Simulation summary

Q: What does r2SCAN+rVV10 give for Mo1 Se4 W1 (space group P-6m2) (at 600 K)?
A: The median vg (heat carriers, highest-κ direction) is 2.4 km s⁻¹ and the median lifetime of heat-carrying phonons along the direction of highest thermal conductivity is 20 ps.

Q: What does r²SCAN give for Cr3 N1 Sn1 (space group P-4m2)?
A: The vibrational Helmholtz free energy at 50 K is 43 meV/atom, the vibrational Helmholtz free energy at 100 K is 41 meV/atom, the vibrational Helmholtz free energy at 200 K is 25 meV/atom, the vibrational Helmholtz free energy at 298 K is 1 meV/atom, the vibrational Helmholtz free energy at 600 K is -116 meV/atom and the vibrational Helmholtz free energy at 1000 K is -328 meV/atom.

Task: estimate the r²SCAN result for La1 Sn1 (space group Cmcm).
Answer: (1/ρ)(dρ/dT) at 300 K 0.35 % per K, 77 K resistivity 12 μΩ cm, 8 nm wire resistivity at 300 K along the best of three axes 42 μΩ cm, current-weighted MFP at 300 K 4.7 nm, τ_Drude (300 K) 9.7 fs and κe (Wiedemann–Franz, 300 K) 12 W/m·K

Task: estimate the HSE06 result for TbCrO3 (space group Pnma).
Answer: clamped-ion dielectric permittivity ε(∞) 4.65, refr. index 2.16, optical anisotropy Δn 0.033, below-gap reflectance 0.134 and electronic part of the polarisability (αel) 7.21 Å³ per formula unit